We ran r2SCAN meta-GGA on a free-standing 1.21 nm thick (110) film of Rh [Fm-3m] (9 atomic layers, with 9.8 Cl atoms/nm² adsorbed in an ordered layer on the top face, 300 K, current along [1-10]) (remark: not checked against measurements; magnetic here, unlike the bulk, perhaps spuriously; functionals differ widely on its moments; the adsorbed atoms are so close that they probably repel and overlap) and found that its G_ball/W is 23.5 G₀/nm, its ballistic electrical conductance divided by cross-section area is 1.51 ×10¹⁵ S/m², its ballistic conductance per unit area normalised by its bulk value is 0.651, its electrical conductivity normalized to the bulk value for the same constant relaxation time is 0.510, its majority-spin fraction of the ballistic conductance is 53 % and its G_bal/G_bal,clean along the same crystal direction is 0.904.
We ran RPBE-D3//r²SCAN+rVV10 on H2S bound to hydroxylated monoclinic HfO2(-111), areal OH densities: terminal 2.3/nm², bridging 2.3/nm² (coverage 0.76 per nm², intact) (remark: not checked against measurements) and found that its adsorption energy, negative when adsorption is favourable is -0.80 eV.
When regular O site near the interface between amorphous In3GaZn2O8 and amorphous Al2O3 on top of it (4.2 Å into the amorphous In3GaZn2O8 from interface 2, total charge +1, reaction: O-H → H on another O, sought towards the channel's middle) is calculated with r2SCAN meta-GGA (remark: one path at one site in one model; not checked against measurements), the activation barrier in the forward direction is 0.21 eV.
We ran harmonic transition-state theory on RPBE//rev-vdW-DF2 on AlCl2I* → AlCl2* + I* on Al/Ir-terminated IrAl(110) and found that its log10 of the rate constant of the forward reaction in s⁻¹ at 200 °C is 12.1, its log10 of the rate constant of the forward reaction in s⁻¹ at 300 °C is 12.1, its log10 of the rate constant of the forward reaction in s⁻¹ at 400 °C is 12.2, its log10 of the reverse reaction rate per site in s⁻¹ at unit coverages and 300 °C is 9.2 and its common logarithm of the reaction probability per molecule striking the surface from the gas at 300 °C is 0.0.
We ran ωB97M-V//r²SCAN+rVV10 on the reaction In* + TiF4(g) → [1 Ti in In's place, with 1 F adsorbed]* + InF3(g) at a top In atom (originally bonded to 5 O) on bare bixbyite In2O3(111) (1.78 nm² cell) (remark: not checked against measurements) and found that its energy of reaction for the conversion is 1.43 eV.
We ran PBE0-D3(BJ) on the gas-phase reaction [InH2I]2 → 2 InH2I (remark: not checked against measurements) and found that its ΔH_diss at 298 K is 111.8 kJ mol⁻¹ and its reaction entropy at a temperature of 298 K and a pressure of 1 bar is 163 J/(mol K).
We ran ωB97M-V/C-PCM//B3LYP-D4 on the aqueous cleavage of the Si-O bond of Si(NH2)3-OSiH3 (a cluster model of silicon oxynitride) by HF2⁻ (3 further explicit waters, etchant at 1 mol/L, associative path) (remark: this method missed its lab check; probably overstates the barrier, as another protonated group would leave first) and found that its overall free-energy barrier ΔG‡ (25 °C, largest climb from the reactants or any earlier minimum) is 75.7 kJ mol⁻¹ and its decadic logarithm of the Eyring–Polanyi rate per bond in s⁻¹ at 25 °C with etchant at 1 mol dm⁻³ is -0.5.
We ran scalar-relativistic r²SCAN on a free pair of neutral rhodium and barium atoms (lowest electronic state found, classical scattering by the repulsive part of the potential, Ba striking Rh at rest, by laboratory energy) (remark: not checked against measurements) and found that its nuclear stopping power per unit atomic number density at 233 eV is 584 eV Å², its nuclear stopping power per unit atomic number density at 700 eV is 1190 eV Å², its nuclear stopping power per unit atomic number density at 2334 eV is 2290 eV Å² and its nuclear stopping power per unit atomic number density at 7003 eV is 3730 eV Å².
We ran ωB97M-V//ωB97X-D3(BJ) on gaseous MgH(NEtMe) (name: (ethylmethylamido)hydridomagnesium) (remark: not checked against measurements) and found that its vertical ionization energy is 7.44 eV, its first adiabatic ionization energy is 7.16 eV, its adiabatic electron affinity Eea is 0.06 eV and its vertical detachment energy (VDE) of the anion is 0.72 eV.
We ran HSE06 on r²SCAN geometries on an O atom (neighbours Ga at 1.86 Å (which has 4 O), Ga at 1.94 Å (5 O), Zn at 1.96 Å (4 O); 3.16 Å from the defect) at an O vacancy (charge +1; the missing O was bonded to 3 Ga; nearest metals Ga at 1.7 Å, Ga at 1.9 Å, Ga at 2.6 Å, Ga at 3.4 Å and Zn at 3.4 Å) in amorphous In-Ga-Zn oxide (In:Ga:Zn = 1:2:1) (remark: a learned potential made the glass; this form is never the stable one in HSE06) and found that its local s spin magnetization inside the PAW sphere is 0.004 electrons and its p contribution to the atom's net spin in its projector augmented-wave (PAW) sphere is 0.057 electrons.
When Sb on Ga's site in ZnInGaO4 [R3m] is calculated with r2SCAN meta-GGA (remark: this charge state isn't settled), the Sb–O nearest-neighbour bond length for charge +1 is 2.00 Å, the off-centre displacement of the Sb atom at charge +1 is 0.02 Å, the Sb–O nearest-neighbour bond length for charge 0 is 2.09 Å and the off-centre displacement of the Sb atom at charge 0 is 0.05 Å.
When Mo on W's site at the top of the slip by 1/2[1-11] on (110) in W [Im-3m] is calculated with r2SCAN meta-GGA, the QTAIM charge of Mo in the site adjacent to the fault plane is 0.14 e, the d_min(Mo–X) at the site nearest the fault plane, X = any neighboring atom is 2.742 Å, the QTAIM charge of Mo at a site remote from the fault is 0.17 e, the nearest-neighbor distance of Mo far from the fault is 2.742 Å and the defect relaxation volume away from the fault, in the bulk-like region is -0.2 Å^3.
When the gas-phase reaction SiH2Br2 + H2O → SiHBr2(OH) + H2 is calculated with transition-state theory on r²SCAN-D4//PBE0-D3(BJ) (remark: not checked against measurements; the barrier from the reactants' complex may be much higher), the log10 k_eff (s⁻¹) per molecule at 100 Pa co-reactant pressure and 200 °C is -10.6, the log10 k_eff (s⁻¹) per molecule at 100 Pa co-reactant pressure and 300 °C is -8.2 and the log10 k_eff (s⁻¹) per molecule at 100 Pa co-reactant pressure and 400 °C is -6.6.
When gaseous Zr(OH) (name: hydroxozirconium) is calculated with ωB97X-D3(BJ), the Zr partial atomic charge (Hirshfeld) is 0.17 e, the Hirshfeld charge on the OH ligand is -0.17 e, the Hirshfeld spin density on Zr is 1.00 and the integrated spin density on the OH ligand (Hirshfeld partitioning) is 0.00.
When H atoms randomly occupying interstitial sites in Mo [#229] (12.0 per 100 lattice sites) is calculated with DFT (PBEsol), the electronic density of states at the Fermi energy, N(EF) is 0.69 states/(eV atom).
We ran rev-vdW-DF2 on Ir_1 on clean AlN(10-10) (remark: the same calculation in r2SCAN+rVV10 missed its lab check on barriers; assumes that the spin changes freely along the path) and found that its minimum activation energy for surface diffusion by hopping is 0.391 eV and its Ea for hopping along the second-fastest diffusion direction is 1.568 eV.
When the unimolecular decomposition of the free SeCl(NH2) cation to Cl + Se(NH2)⁺ is calculated with ωB97M-V//ωB97X-D3(BJ) (remark: not checked against measurements; spin-contaminated), the E_diss at 0 K is 2.38 eV.
We ran r²SCAN+rVV10 on a freestanding (110)-oriented film of TiO2 in the α-PbO2 structure (Pbcn, 6 cation layers thick) (indexed on a 4.5 × 5.5 × 4.9 Å cell, bare) (remark: this method missed its lab check) and found that its expansion (+) or contraction (−) of the 1–2 cation layer spacing relative to bulk (numbering starts at the outermost layer, both faces averaged) is -0.7 %, its expansion (+) or contraction (−) of the 2–3 cation layer spacing relative to bulk (numbering starts at the outermost layer, both faces averaged) is -0.7 % and its expansion (+) or contraction (−) of the 3–4 cation layer spacing relative to bulk (numbering starts at the outermost layer, both faces averaged) is -0.5 %.
We ran transition-state theory on PBE0-D3(BJ)//ωB97M-V on the gas-phase reaction Cu(OiPr) → Cu(OH) + propene (remark: not checked against measurements) and found that its log10 of the first-order rate coefficient at the high-pressure limit, in s⁻¹, at 200 °C is -9.8, its log10 of the first-order rate coefficient at the high-pressure limit, in s⁻¹, at 300 °C is -5.6 and its log10 of the first-order rate coefficient at the high-pressure limit, in s⁻¹, at 400 °C is -2.7.
We ran r²SCAN+rVV10 on wurtzite GaN with Gd on 33.3% of the cation sites ((0001) film at -2% biaxial strain, one quasi-random Ga32Gd16N48 cell, single domain) (remark: not checked against measurements) and found that its C11 is 225 GPa, its C12 is 125 GPa, its C13 is 124 GPa, its C33 is 253 GPa and its C44 is 43 GPa.
We ran r2SCAN meta-GGA on the As–Ge complex (As_Si–Ge_Si) in quartz (SiO2) [#154] (charge +1) and found that its q_Bader(O) for one atom 2.9 Å from the defect center (higher of 2 distinct values at this distance) is -1.33 e, its mean QTAIM charge q(Si) of 2 atoms 3.5 Å from the centre of the defect is 3.26 e, its net Bader charge of one silicon atom located 3.8 Å from the centre of the defect is 3.25 e, its net Bader charge of one silicon atom located 3.9 Å from the centre of the defect is 3.25 e, its net Bader charge of one silicon atom located 4.2 Å from the centre of the defect is 3.25 e and its net Bader charge of one silicon atom located 4.4 Å from the centre of the defect is 3.25 e.
We ran r²SCAN+rVV10 on a twofold-coordinated N with a dangling bond (bonded to two Si) near Si3N4/GaN interfaces on polar GaN faces (4.8 Å into the amorphous Si3N4 from interface 2, the N face, (000-1), of GaN against Si3N4, total charge 0, reaction: N-H + H′2 → N-H′ + HH′) (remark: one path at one site in one model; not checked against measurements) and found that its E_rel of the initial state (ref. charge-neutral passivated site alone and free H2) is 0.48 eV and its E_final − [E(isolated neutral passivated site) + E(H2, gas)] is 0.48 eV.
We ran r2SCAN meta-GGA on the exchange of a solute Mn atom with a neighboring Ta vacancy in Ta [#229] (2.86 Å jump with fractional vector 0.5, 0.5, 0.5) (remark: not checked against measurements) and found that its migration energy Em is 0.83 eV.
When the Σ53 (720)[001] symmetric tilt grain boundary in fcc Ir is calculated with DFT (PBEsol) (remark: not checked against measurements), the interfacial work of separation is 4.86 J m⁻².
When an O atom (neighbours Ga at 1.81 Å (which has 4 O), Zn at 1.91 Å (4 O), Zn at 1.93 Å (4 O); 2.6 Å from the defect) at interstitial H (charge -1; as H on metal; nearest metals Zn at 1.6 Å, Zn at 1.8 Å, Zn at 2.8 Å, Zn at 3.2 Å and Ga at 3.3 Å) in amorphous Ga-Zn-O with Ga:Zn = 1:2 is calculated with r²SCAN ΔSCF (remark: not checked against measurements; a learned potential made the glass; usually not the lowest form at this charge; includes a lasting rearrangement of the glass; without the cell's charged background, about 0.2 eV higher per unit of positive charge), the core-electron binding energy shift ΔCEBE of O 1s from the O mean in the defect-free film is 0.12 eV.
We ran r2SCAN meta-GGA on an oxygen–titanium divacancy (V_O–V_Ti) in antiferrodistortive SrTiO3 (charge -2, on the O site with 2 Ti at 1.96 Å and 4 Sr at 2.67 to 2.85 Å) and found that its net Bader charge of one oxygen atom located 4.8 Å from the centre of the defect is -1.26 e and its net Bader charge of one titanium atom located 4.9 Å from the centre of the defect is 2.25 e.
We ran r²SCAN+rVV10 on hydroxylated α-Al2O3(0001) (15.3 bridging OH per nm²) with adsorbed SiCl3 (coverage 0.73 per nm², intact) (remark: a bond of the surface opens) and found that its surface distortion energy is 1.39 eV, its distortion energy of the adsorbate, E_dist,ads is 1.26 eV, its ΔE_int of the deformed adsorbate and slab is -3.64 eV, its nonlocal correlation contribution to the adsorption energy (dispersion) is -0.38 eV, its zero-point vibrational energy difference upon adsorption is 0.02 eV and its top harmonic vibrational wavenumber of the adsorbate is 625 cm^-1.
We ran DD-r²SCAN on Ge on Zr's site next to a vacancy of O in monoclinic ZrO2 [P21/c] (in its lowest form at each charge) (remark: its two charges lie on unlike sites or axes; not checked against measurements) and found that its (2+/0) charge transition level above the VBM is 3.55 eV, its shift per unit pressure of the (+2/0) defect level measured from the valence band edge, ET − EV is 20 meV/GPa and its d[EC − ε(+2/0)]/dP is -18 meV/GPa.
When the gas-phase dissociative electron attachment e⁻ + Mo(C6H6)(CO)2 → Mo(C6H6)(CO)⁻ + CO is calculated with PBE0-D3(BJ)//ωB97X-D3(BJ) (remark: not checked against measurements), the thermochemical threshold Eth(0 K) is 1.47 eV.
When a Si interstitial (Si_i) in β-Si3N4 (charge +1, spin 1/2, about S6 symmetry, nucleus: N with 3 Si at 1.75 to 1.77 Å, 2.52 Å from the atom with the most spin, mean of 6 alike) is calculated with PBEsol on HSE06 geometries, the a_iso(¹⁴N) is 2.43 MHz, the ¹⁴N dipolar HFCC A_dip (A∥ = A_iso + 2A_dip) is 0.97 MHz, the quadrupolar coupling constant CQ for nitrogen-14 is -1.64 MHz and the net unpaired spin inside the atomic Voronoi polyhedron is 0.024 electrons.
We ran optB88-vdW//rev-vdW-DF2 on AlI3 adspecies on the Al termination of Al3Ti(110) (remark: the same calculation in rev-vdW-DF2 missed its lab check; some starts fell apart, so it may be short-lived) and found that its surface binding energy of the adsorbate, Eb (negative if bound) is -2.38 eV and its formation energy relative to Al(s), HI(g) and H2(g) is -5.33 eV.
We ran rev-vdW-DF2 on O_S in free-standing monolayer 1T-SnS2 and found that its favored charge state with the Fermi energy at the gap centre is 0.00 e.